Computed values

rhombohedral antimony triselenide
functional: optB86b-vdW
density: 5.90 g/cm³
energy above competing phases: -43 meV/atom
states at Fermi level: 0.00 per eV per atom
observed: Sb2Se3 (orthorhombic, Pnma): density 5.89 g/cm³ (single crystal, 293 K)

LuRu3C (Pm-3m)
functional: DFT-r2SCAN
density: 11.76 g/cm³
energy above competing phases: -35 meV/atom
cohesive energy: 6.45 eV/atom
states at Fermi level: 0.46 per eV per atom

Li4CuSbO5 (C2/m)
functional: DFT-r2SCAN
density: 4.33 g/cm³
energy above competing phases: 44 meV/atom
cohesive energy: 4.23 eV/atom

Li2Ag (P-3m1)
functional: DFT-r2SCAN
density: 4.16 g/cm³
cohesive energy: 2.14 eV/atom
states at Fermi level: 0.336 per eV per atom

Pt2CuAg (P-3m1)
functional: DFT-PBEsol
density: 16.03 g/cm³
states at Fermi level: 0.40 per eV per atom

CsRuPt3P2 (P4/nmm)
functional: DFT-r2SCAN
density: 10.13 g/cm³
cohesive energy: 4.95 eV/atom
states at Fermi level: 0.332 per eV per atom

Ga2Sb2Te5 (P3m1)
functional: r2SCAN+rVV10
density: 5.90 g/cm³
energy above competing phases: 16 meV/atom
cohesive energy: 2.93 eV/atom

In5Sn3 (P2_1/m)
functional: DFT-r2SCAN
density: 5.95 g/cm³
cohesive energy: 2.68 eV/atom
states at Fermi level: 0.232 per eV per atom

Li2AgSb (F-43m)
functional: r2SCAN+rVV10
density: 5.67 g/cm³
energy above competing phases: 2 meV/atom
cohesive energy: 2.79 eV/atom

KMgBO3 (C2/m)
functional: r2SCAN+rVV10
density: 2.35 g/cm³
energy above competing phases: 72 meV/atom
cohesive energy: 5.53 eV/atom
observed: KMgBO3 (P213): density 2.543 g/cm³ (powder, X-ray density, X-ray diffraction)

RbSb(PF6)F3 (R3m)
functional: DFT-r2SCAN
density: 3.01 g/cm³
energy above competing phases: 41 meV/atom
cohesive energy: 4.02 eV/atom

LiCa2NTe (P4/mmm)
functional: DFT-r2SCAN
density: 3.74 g/cm³
energy above competing phases: 1 meV/atom
cohesive energy: 3.83 eV/atom

rhombohedral LAO (R-3c)
functional: DFT-r2SCAN
density: 6.51 g/cm³
energy above competing phases: -70 meV/atom
cohesive energy: 6.83 eV/atom
observed: density 6.51 g/cm³ (rhombohedral perovskite)

LaRhAl4Si2 (P4/mmm)
functional: DFT-r2SCAN
density: 4.64 g/cm³
energy above competing phases: -48 meV/atom
cohesive energy: 4.82 eV/atom
states at Fermi level: 0.30 per eV per atom

ZnInN (P4/nmm)
functional: r2SCAN+rVV10
density: 6.22 g/cm³
energy above competing phases: 122 meV/atom
cohesive energy: 3.02 eV/atom
states at Fermi level: 0.13 per eV per atom

CsNbSe2S (Cmc2_1)
functional: r2SCAN+rVV10
density: 4.67 g/cm³
cohesive energy: 4.42 eV/atom

3R-cuprous aluminate
functional: DFT-r2SCAN
density: 5.14 g/cm³
energy above competing phases: -29 meV/atom
cohesive energy: 5.58 eV/atom
observed: density 5.06 g/cm³ (delafossite)

LaScZr (R3m)
functional: DFT-r2SCAN
density: 5.56 g/cm³
states at Fermi level: 1.448 per eV per atom

LiTa3C4 (Pm-3m)
functional: DFT-r2SCAN
density: 11.52 g/cm³
energy above competing phases: 217 meV/atom
cohesive energy: 7.31 eV/atom
states at Fermi level: 0.34 per eV per atom

YbGa6 (P4/nbm)
functional: DFT-r2SCAN
density: 7.28 g/cm³
energy above competing phases: 6 meV/atom
cohesive energy: 3.03 eV/atom
states at Fermi level: 0.32 per eV per atom

Pt3CdIn5 (P3m1)
functional: DFT-r2SCAN
density: 10.74 g/cm³
energy above competing phases: 5 meV/atom
cohesive energy: 3.91 eV/atom
states at Fermi level: 0.38 per eV per atom

Li2Tm3PS4 (R-3m)
functional: DFT-r2SCAN
density: 5.61 g/cm³
energy above competing phases: 6 meV/atom

CaSnSiS4 (Pnma)
functional: DFT-r2SCAN
density: 2.91 g/cm³
energy above competing phases: 3 meV/atom
cohesive energy: 4.31 eV/atom

NaMgBi (Pnma)
functional: r2SCAN+rVV10
density: 5.15 g/cm³
cohesive energy: 2.34 eV/atom

TiOF2 (titanium oxydifluoride) (P4/mmm)
functional: vdW-DF3-opt2
density: 3.00 g/cm³
energy above competing phases: 106 meV/atom
observed: TiOF2 (cubic, Pm-3m): density 3.09 g/cm³ (X-ray diffraction)

Fe7N (C2/m)
functional: DFT-r2SCAN
density: 7.54 g/cm³
energy above competing phases: 33 meV/atom
cohesive energy: 4.71 eV/atom
states at Fermi level: 0.39 per eV per atom

LiGeCl3 (P6_3)
functional: DFT-r2SCAN
density: 2.50 g/cm³
energy above competing phases: 40 meV/atom
cohesive energy: 3.21 eV/atom

NaAlSe2 (I-42d)
functional: r2SCAN+rVV10
density: 3.37 g/cm³
energy above competing phases: -54 meV/atom
cohesive energy: 3.78 eV/atom

LiMn2CuAs2 (P4_2/nmc)
functional: DFT-r2SCAN
density: 5.37 g/cm³
cohesive energy: 3.41 eV/atom

Hg2CdSe (P4/mmm)
functional: r2SCAN+rVV10
density: 9.89 g/cm³
energy above competing phases: 212 meV/atom
cohesive energy: 1.53 eV/atom
states at Fermi level: 0.18 per eV per atom

Pt2SbTe (R-3m)
functional: r2SCAN+rVV10
density: 11.79 g/cm³
cohesive energy: 4.71 eV/atom
states at Fermi level: 0.48 per eV per atom

tetragonal copper cadmium germanium selenide
functional: r2SCAN+rVV10
density: 5.73 g/cm³
cohesive energy: 3.46 eV/atom
observed: density 5.707 g/cm³ (stannite, 300 K, X-ray)